orthorhombic Nb2W2Mo [#42], (010)-oriented surface, 9.0 Å thick by DFT (LDA) (remark: doubtful: it includes the strain energy of another functional's geometry) -> γ_surf 3.26 J/m2